At the PET-OMat-S (machine-learned potential) level, AlB2Ga2N5 (space group R3m) shows a lowest zone-center optical phonon frequency (negative if imaginary) of 95.61 cm^-1.

According to SevenNet-l3i5 (machine-learned potential), CCsFO3Sr (space group P-6m2) has a V/N of 18.2 Å^3/atom.

According to SevenNet-0+D3(BJ) (machine-learned potential), Ba2F6Zn (space group P-3m1) has a C44 of 35.71 GPa, a Poisson's ratio (Voigt–Reuss–Hill average) of 0.318, a longitudinal sound velocity vl (polycrystalline) of 4.496 km s⁻¹, a polycrystalline transverse sound velocity of 2.323 km s⁻¹ and a Debye temperature (elastic) of 314.1 K.

According to MACE-MPA-0 (machine-learned potential), IrMo3Ti4 (space group Pmmm) has a V/N of 15.6 Å^3/atom.

According to PBEsol, BaSrAuSb (space group F-43m) has an electron effective mass of 0.14 mₑ.

At the HSE06 level, S8Sn3Zr (space group R-3m) shows a calculated lowest direct band-gap energy E_dir of 1.674 eV.

According to PET-MAD-S 1.6 (machine-learned potential), BaGa2In2 (space group I4/mmm) (under biaxial strain of +2.4% in the (110) plane) has a V/N of 26.7 Å^3/atom.

At the PBEsol+D3(BJ) level, Ga6P3SbAs2 (space group Cm) shows a Ga2PAs–Ga2PSb mixing energy (Cm endmembers as reference) of 11.04 meV atom⁻¹.